Calculated properties

With DFT-PBEsol, we obtain for Ti<sub>3</sub>Nb<sub>2</sub>Cu intermetallic (space group P4/mmm) (remark: without LO-TO splitting) a highest phonon wavenumber at q = 0 (without LO–TO splitting) of 244 cm⁻¹.
With DFT-r2SCAN, we obtain for Nb<sub>3</sub>As (niobium arsenide) (space group Pm-3n) (remark: without LO-TO splitting) a highest phonon wavenumber at q = 0 (without LO–TO splitting) of 265 cm⁻¹.